{"compound": "TlGe23Si11O68(AsO4)", "space_group": "P1", "method": "DFT (r2SCAN)", "cohesive energy (E_coh) [eV/atom]": 5.29}
{"compound": "monoclinic In8Ge7O24(CO4)", "space_group": "Cm, monoclinic", "system": "no spin", "method": "DFT (r2SCAN)", "cohesive energy (E_coh) [eV/atom]": 4.76}
{"compound": "rhombohedral Ba5In2Ga2Sn4Br2", "space_group": "R-3m, rhombohedral", "method": "r²SCAN+rVV10", "cohesive energy (E_coh) [eV/atom]": 3.66, "electronic density of states at the Fermi level N(E_F) [per eV per atom]": 0.134}
{"compound": "triclinic LiZn6Mo16TcO56", "space_group": "P1, triclinic", "method": "DFT (r2SCAN)", "cohesive energy (E_coh) [eV/atom]": 5.29}
{"compound": "Mg10In2O13", "space_group": "P-1", "system": "no spin", "method": "DFT (r2SCAN)", "cohesive energy (E_coh) [eV/atom]": 5.04}
{"compound": "trigonal Nb7N9", "space_group": "P3_121, trigonal", "method": "DFT (r2SCAN)", "cohesive energy (E_coh) [eV/atom]": 6.67, "electronic density of states at the Fermi level N(E_F) [per eV per atom]": 0.352}
{"compound": "LiTa6Nb12C15S6", "space_group": "P-31m", "method": "DFT (r2SCAN)", "cohesive energy (E_coh) [eV/atom]": 7.31, "electronic density of states at the Fermi level N(E_F) [per eV per atom]": 0.123}
{"compound": "monoclinic IrOsSbTeS2", "space_group": "P2_1, monoclinic", "system": "no spin", "method": "r²SCAN+rVV10", "cohesive energy (E_coh) [eV/atom]": 5.01}